{"compound": "V2Cl3Br3", "space_group": "P-62m", "system": "Mn substituting for V, 1 in 6", "method": "BEEF-vdW", "N(E) within ~0.4 eV of E_F [states/eV per atom]": 0.586, "degree of spin polarisation around E_F [%]": 97.47, "total magnetization of the cell [μ_B]": 14, "maximum atom-resolved spin moment [μ_B]": 4.112}
{"compound": "Sn₂AlHf₅", "space_group": "C2/c", "system": "Ta dopant on a Hf site (Ta_Hf) (15-fold site), 1 in 20", "method": "DFT (PBEsol)", "substitutional energy [eV]": 0.6}
{"compound": "L12 Cu₃Pd", "space_group": "Pm3̄m", "system": "Sb dopant on a Pd site (Sb_Pd), 1 in 8", "method": "DFT (PBEsol)", "N(E) within ~0.4 eV of E_F [states/eV per atom]": 0.309}
{"compound": "La₄Ge₃", "space_group": "I4̄3d", "system": "Si dopant on a Ge site (Si_Ge), 1 in 12", "method": "MS-PBEl", "remark": "doubtful: it includes the strain energy of another functional's geometry", "substitutional energy [eV]": 0.5}
{"compound": "NbTa₂HfN₄", "space_group": "P3m1", "method": "r2SCAN meta-GGA", "ΔE_f [eV/atom]": -1.4}
{"compound": "bismuth selenide (Bi₂Se₃)", "space_group": "R3̄c", "system": "neutral antisite Bi on the Se sublattice (Bi_Se), 30-atom cell, Se-rich", "method": "HSE06 hybrid DFT", "remark": "doubtful: it includes the strain energy of another functional's geometry", "defect formation enthalpy ΔH_f [eV]": 2.9}
{"compound": "PtGeS", "space_group": "Pca2₁", "system": "(110) slab, 8.3 Å film", "method": "rMS-RPBEl", "electron work function [eV]": 5.1}
{"compound": "Pb₂NaRbAs₂", "space_group": "P3m1", "system": "(112̄0) slab, 6.4 Å film", "method": "DFT (PBEsol)", "computed min. direct gap [eV]": 0.406}
{"compound": "GaInSb₂", "space_group": "P3m1", "system": "Zn dopant on an In site (Zn_In), 1 in 9", "method": "DFT (PBEsol)", "computed electronic gap between occupied and empty levels [eV]": 0.000}
{"compound": "cesium auride oxide (Cs₃AuO)", "space_group": "P6₃/mmc", "method": "vdW-DF-cx", "ΔE_f [eV/atom]": -1.0}
{"compound": "SrCuInS3", "space_group": "P21/m", "system": "(001) surface, 8.1 Å film", "method": "HISS", "electron affinity (EA) [eV]": 3.9}
{"compound": "Si₅Ge₃Sn₂", "space_group": "Imm2", "system": "neutral vacant Si site (Va_Si) (site 1 of 5), 30-atom cell, from the pure elements", "method": "DFT (PBEsol)", "defect formation enthalpy ΔH_f [eV]": 1.5}
{"compound": "Heusler InAu₂Zr", "system": "Zn dopant on an Au site (Zn_Au), 1 in 16", "method": "r2SCAN meta-GGA", "N(E) within ~0.4 eV of E_F [states/eV per atom]": 0.363}
{"compound": "ScYSe₂", "space_group": "R3m", "system": "neutral H in an interstitial position (Hᵢ), 28-atom cell", "method": "HSE06 hybrid DFT", "N(E) within ~0.4 eV of E_F [states/eV per atom]": 0.332}
{"compound": "K2H2VOF5", "space_group": "C2/c", "system": "neutral O vacancy, 44-atom cell, from the pure elements", "method": "DFT (PBEsol)", "defect formation enthalpy ΔH_f [eV]": 3.9}
{"compound": "IrPTe", "space_group": "P2₁3", "method": "DFT-LDA", "m_h* (harmonic average over directions) [m_e]": 0.336}